We ran DFT-r2SCAN on Au₃Cu₂Ba (space group #191) and found that its formation energy is -0.36 eV per atom.

When C₁₅H₁₉NO (space group #2) is calculated with r2SCAN+rVV10, the formation energy is -0.10 eV per atom.

We ran DFT-r2SCAN on Cu3Si (space group Pm-3n) and found that its formation energy is 0.00 eV per atom. In the lab, Cu3Si (phase not stated) shows a formation enthalpy of -13.6 kJ/mol.

When Cs8H5F3 (space group R-3m) is calculated with r2SCAN+rVV10, the formation energy is -1.27 eV per atom.

When LiSn2Br6 (space group Pnnm) is calculated with r2SCAN+rVV10, the formation energy is -0.95 eV per atom.

When V₃Ca₅O₁₃ (space group #176) is calculated with DFT-r2SCAN, the formation energy is -3.02 eV per atom.

We ran DFT-r2SCAN on In₃Au₂Y (space group #26) and found that its formation energy is -0.53 eV per atom.

We ran DFT-r2SCAN on AlAgZr (space group #63) and found that its formation energy is -0.31 eV per atom.

When MoPaNa₂O₆ (space group #12) is calculated with DFT-r2SCAN, the formation energy is -2.67 eV per atom.

When BiRb₂CsBr₆ (space group #14) is calculated with r2SCAN+rVV10, the formation energy is -1.55 eV per atom.

When Zn₁₀Ni₂Ca (space group #69) is calculated with DFT-r2SCAN, the formation energy is -0.21 eV per atom.

We ran r2SCAN+rVV10 on Pt₂Ba₃Sb₄ (space group #12) and found that its formation energy is -1.03 eV per atom.

We ran DFT-r2SCAN on TiCrAgSe₄ (space group #46) and found that its formation energy is -0.88 eV per atom.

We ran DFT-r2SCAN on CuPdScSi₂ (space group #119) and found that its formation energy is -0.69 eV per atom.

When AmO₈I₂ (space group #14) is calculated with r2SCAN+rVV10, the formation energy is -1.06 eV per atom.

When CeTlTeS (space group #160) is calculated with r2SCAN+rVV10, the formation energy is -1.45 eV per atom.